First-principles data

| Crystal | Symmetry | Case | Functional | Remark | Result |
|---|---|---|---|---|---|
| LuAg₄ | I4/m, tetragonal | r2SCAN structure | PBEsol + Boltzmann transport with a constant mean free path | the same calculation in r2SCAN missed its lab check; a component's sign depends on the scattering that is assumed | ordinary R_H at 295 K (H ∥ a, low-field limit, negative if electron-like) 2.99 ×10⁻¹⁰ m³/C; ordinary part of the weak-field Hall coefficient at 295 K for H//c (R_H < 0 if electron-like) 0.183 ×10⁻¹⁰ m³/C; direction-averaged initial slope dρ_H/dB of the ordinary Hall resistivity at 295 K (negative if electron-like) 2.05 ×10⁻¹⁰ m³/C |
| NbO (niobium monoxide) | Pm3̄m, cubic | r2SCAN structure | PBEsol + Boltzmann transport with a constant mean free path | the same calculation in r2SCAN missed its lab check; the mean Hall coefficient's sign depends on the scattering that is assumed | low-field ordinary Hall constant at 295 K (positive if hole-like) -1.16 ×10⁻¹⁰ m³/C |
| koutekite (Cu₅As₂) | - | r2SCAN structure, axes c < a < b | LAK + Boltzmann transport with a constant mean free path | the same calculation in r2SCAN missed its lab check | ordinary R_H at 295 K (H ∥ a, low-field limit, negative if electron-like) 1.04 ×10⁻¹⁰ m³/C; ordinary R_H (B ∥ b, B → 0, 295 K) 1.18 ×10⁻¹⁰ m³/C; ordinary part of the weak-field Hall coefficient at 295 K for H//c (R_H < 0 if electron-like) 1.61 ×10⁻¹⁰ m³/C; direction-averaged initial slope dρ_H/dB of the ordinary Hall resistivity at 295 K (negative if electron-like) 1.27 ×10⁻¹⁰ m³/C |
| SrNi₂Ge₂ | I4/mmm, tetragonal | r2SCAN structure | LAK + Boltzmann transport with a constant relaxation time | the same calculation in r2SCAN missed its lab check on Hall coefficients for a constant mean free path | ordinary R_H at 295 K (H ∥ a, low-field limit, negative if electron-like) 1.76 ×10⁻¹⁰ m³/C; ordinary part of the weak-field Hall coefficient at 295 K for H//c (R_H < 0 if electron-like) 0.362 ×10⁻¹⁰ m³/C; direction-averaged initial slope dρ_H/dB of the ordinary Hall resistivity at 295 K (negative if electron-like) 1.30 ×10⁻¹⁰ m³/C |
| HfNiP | Pnma, orthorhombic | r2SCAN structure, axes b < a < c | PBEsol + Boltzmann transport with a constant relaxation time | the same calculation in r2SCAN missed its lab check on Hall coefficients for a constant mean free path; a component's sign depends on the scattering that is assumed | ordinary R_H at 295 K (H ∥ a, low-field limit, negative if electron-like) 1.66 ×10⁻¹⁰ m³/C; ordinary R_H (B ∥ b, B → 0, 295 K) -0.689 ×10⁻¹⁰ m³/C; ordinary part of the weak-field Hall coefficient at 295 K for H//c (R_H < 0 if electron-like) 4.32 ×10⁻¹⁰ m³/C; direction-averaged initial slope dρ_H/dB of the ordinary Hall resistivity at 295 K (negative if electron-like) 1.76 ×10⁻¹⁰ m³/C |
| Pd₃Bi | Pmma, orthorhombic | r2SCAN structure, axes c < b < a | PBEsol + Boltzmann transport with a constant relaxation time | the same calculation in r2SCAN missed its lab check on Hall coefficients for a constant mean free path; a component's sign depends on the scattering that is assumed | ordinary R_H at 295 K (H ∥ a, low-field limit, negative if electron-like) 0.313 ×10⁻¹⁰ m³/C; ordinary R_H (B ∥ b, B → 0, 295 K) -7.21 ×10⁻¹⁰ m³/C; ordinary part of the weak-field Hall coefficient at 295 K for H//c (R_H < 0 if electron-like) -1.00 ×10⁻¹⁰ m³/C; direction-averaged initial slope dρ_H/dB of the ordinary Hall resistivity at 295 K (negative if electron-like) -2.63 ×10⁻¹⁰ m³/C |
| CaZnSn | P6₃mc, hexagonal | r2SCAN structure | HSE06 + Boltzmann transport with a constant relaxation time | the same calculation in r2SCAN missed its lab check on Hall coefficients for a constant mean free path; the mean Hall coefficient's sign depends on the scattering that is assumed | ordinary R_H at 295 K (H ∥ a, low-field limit, negative if electron-like) 79.3 ×10⁻¹⁰ m³/C; ordinary part of the weak-field Hall coefficient at 295 K for H//c (R_H < 0 if electron-like) 42.8 ×10⁻¹⁰ m³/C; direction-averaged initial slope dρ_H/dB of the ordinary Hall resistivity at 295 K (negative if electron-like) 67.1 ×10⁻¹⁰ m³/C |
| ScRh₃B | Pm3̄m, cubic | r2SCAN structure | r2SCAN + SOC + Boltzmann transport with a constant relaxation time | the same calculation in r2SCAN missed its lab check on Hall coefficients for a constant mean free path | low-field ordinary Hall constant at 295 K (positive if hole-like) 2.38 ×10⁻¹⁰ m³/C |